Simulation summary

With RPBE on rescaled rev-vdW-DF2 geometries, we obtain for interstitial S beneath the mixed Si/Ti-terminated (131) surface of C54 TiSi2 (axes a < b < c, 1.4 S atoms/nm², most stable site 2.15 to 4.3 Å deep) (remark: the same calculation in rev-vdW-DF2 missed its lab check on pure metals; a host atom moved far off its site; metastable, as a structure with a displaced host atom lies over 1 eV lower) a S absorption energy relative to H2S(g) − H2(g) (negative if exothermic) of 3.05 eV and a relative energy (on-surface sulfur taken as zero) of 4.95 eV. With BEEF-vdW on rescaled rev-vdW-DF2 geometries, we obtain for S at a subsurface interstitial site of the Si/Ti-terminated TiSi(210) surface (axes b < c < a, 1.0 S atoms/nm², most stable site up to 2.15 Å deep) (remark: the same calculation in rev-vdW-DF2 missed its lab check on pure metals; metastable, as a structure with a displaced host atom lies over 1 eV lower) a S absorption energy relative to H2S(g) − H2(g) (negative if exothermic) of 1.99 eV and a relative energy (on-surface sulfur taken as zero) of 3.88 eV.